* matlockite (PbFCl): vdW-DF2 lowest optical-branch frequency at the BZ center (negative for an imaginary mode) 43.29 cm⁻¹
* Co1 Ni4 Pd5 (space group #187): EAM (force field) lowest optical-branch frequency at the BZ center (negative for an imaginary mode) 27.56 cm⁻¹
* B1 strontium telluride, (001)-plane biaxial strain: -1.5%: PBEsol lowest optical-branch frequency at the BZ center (negative for an imaginary mode) 113.7 cm⁻¹, average high-frequency dielectric constant 6.349
* As1 Bi1 S1 Te2 (space group #160): LDA lowest optical-branch frequency at the BZ center (negative for an imaginary mode) 46.07 cm⁻¹
* Nb1 S4 Ti1 (space group #88): PET-OMat-S (machine-learned potential) lowest optical-branch frequency at the BZ center (negative for an imaginary mode) -41.09 cm⁻¹
* Cu2O (space group Pn-3m), -1.5% uniaxial strain along [001]: LDA+U lowest optical-branch frequency at the BZ center (negative for an imaginary mode) 53.59 cm⁻¹
* As1 In4 P2 Sb1 (space group #111): PBE lowest optical-branch frequency at the BZ center (negative for an imaginary mode) 48.73 cm⁻¹
* MoS2 (molybdenum disulfide), nanosheet, in-plane uniaxial ε = +1.6%, ⊥ shortest lattice translation: PBEsol lowest optical-branch frequency at the BZ center (negative for an imaginary mode) 283.0 cm⁻¹
* As1 Ga3 N2 Sb2 (space group #8): MACE-MPA-0 (machine-learned potential) lowest optical-branch frequency at the BZ center (negative for an imaginary mode) 35.18 cm⁻¹
* α-bismuth selenide: PBE+D3(BJ) lowest optical-branch frequency at the BZ center (negative for an imaginary mode) 43.33 cm⁻¹
* Co2 In3 Ni1 (space group #164): PET-OMat-S (machine-learned potential) lowest optical-branch frequency at the BZ center (negative for an imaginary mode) 101.9 cm⁻¹
* WCrO6, sheet, on the lattice of WMoO6: PBEsol (remark: doubtful) lowest optical-branch frequency at the BZ center (negative for an imaginary mode) -285.9 cm⁻¹
* Pb2 Se1 Te2 Zn1 (space group #107): PET-OMat-S (machine-learned potential) lowest optical-branch frequency at the BZ center (negative for an imaginary mode) -94.05 cm⁻¹
* Si7 Sn1 (space group #215): LDA lowest optical-branch frequency at the BZ center (negative for an imaginary mode) 91.54 cm⁻¹
* Sr3MgNb2O9 (strontium magnesium niobate) (space group #164), with the lattice vectors of Ba3MgNb2O9: PBE lowest optical-branch frequency at the BZ center (negative for an imaginary mode) -52.30 cm⁻¹
* HgZnTe2 (space group P3m1): PBEsol (remark: doubtful) lowest optical-branch frequency at the BZ center (negative for an imaginary mode) 10.83 cm⁻¹
* Bi1 C2 V1 (space group #186): SevenNet-0+D3(BJ) (machine-learned potential) (remark: doubtful: it relaxed to a cell whose proportions differ from the given one's by over 8%) lowest optical-branch frequency at the BZ center (negative for an imaginary mode) -25.52 cm⁻¹
* MoTe2, sheet, +3.6% biaxial strain in its plane: r2SCAN lowest optical-branch frequency at the BZ center (negative for an imaginary mode) 113.7 cm⁻¹
* F1 Ni1 P1 Sn1 (space group #123): CHGNet 0.3.0 (machine-learned potential) lowest optical-branch frequency at the BZ center (negative for an imaginary mode) -235.6 cm⁻¹
* CuPt-ordered In2PAs: GFN1-xTB (tight binding) lowest optical-branch frequency at the BZ center (negative for an imaginary mode) 28.83 cm⁻¹
* C8 Si7 Ta1 (space group #160): MACE-MPA-0 (machine-learned potential) lowest optical-branch frequency at the BZ center (negative for an imaginary mode) 62.09 cm⁻¹
* Hf1 O8 Ti1 Zr2 (space group #121), (001)-plane biaxial strain: +0.75%: PBEsol lowest optical-branch frequency at the BZ center (negative for an imaginary mode) 96.48 cm⁻¹, average high-frequency dielectric constant 5.681, zero-frequency electronic refractive index (directional average) 2.383, Δn (ne − no) -0.162
* H2ZnO2, sheet: PBE+D3 lowest optical-branch frequency at the BZ center (negative for an imaginary mode) 228.0 cm⁻¹
* B2 HfRu (space group #221), (110)-plane biaxial strain: -3%: PW91 lowest optical-branch frequency at the BZ center (negative for an imaginary mode) 158.9 cm⁻¹
* TiN (titanium nitride), uniaxial strain ∥ [110]: -0.5%: GFN1-xTB (tight binding) lowest optical-branch frequency at the BZ center (negative for an imaginary mode) 284.9 cm⁻¹
* S6 Sn1 Ti2 (space group #164): rev-vdW-DF2 lowest optical-branch frequency at the BZ center (negative for an imaginary mode) 29.78 cm⁻¹
* Cd1 S1 Se1 Sn1, nanosheet, -0.8% in-plane biaxial strain: PBEsol lowest optical-branch frequency at the BZ center (negative for an imaginary mode) 59.19 cm⁻¹
* Ba1 Nb1 Sb2 (space group #139): SevenNet-l3i5 (machine-learned potential) lowest optical-branch frequency at the BZ center (negative for an imaginary mode) -51.75 cm⁻¹
* Ge4 Ni2 Pd1 Ru1 (space group #6): SevenNet-0 (machine-learned potential) lowest optical-branch frequency at the BZ center (negative for an imaginary mode) 58.25 cm⁻¹
* TiSe (titanium monoselenide) (space group #194), (0001)-plane biaxial strain: +1.2%: SevenNet-l3i5 (machine-learned potential) lowest optical-branch frequency at the BZ center (negative for an imaginary mode) 152.3 cm⁻¹
* Pd1 S1 Se1 (space group #14), uniaxial strain ∥ [001]: +0.5%: r2SCAN+rVV10 lowest optical-branch frequency at the BZ center (negative for an imaginary mode) 24.19 cm⁻¹
* FePd (iron palladium) (space group #166): MACE-MPA-0 (machine-learned potential) lowest optical-branch frequency at the BZ center (negative for an imaginary mode) 102.0 cm⁻¹